Simulation summary

SrCa$_{4}$Mg [No. 123] by PET-MAD-S 1.6 (machine-learned potential) → frequency of the lowest Γ-point optical mode (negative values denote imaginary frequencies) 57.06 cm^-1
Zr4CoPd [P4/mcc] by PBEsol → frequency of the lowest Γ-point optical mode (negative values denote imaginary frequencies) 79.21 cm^-1
ordered SnMoS$_{2.5}$Se$_{1.5}$ [No. 8] by PET-MAD-S 1.6+D3(BJ) (machine-learned potential) → frequency of the lowest Γ-point optical mode (negative values denote imaginary frequencies) 38.81 cm^-1
Cd5SSeTe3 [Cm] by Stillinger-Weber (force field) → frequency of the lowest Γ-point optical mode (negative values denote imaginary frequencies) 50.10 cm^-1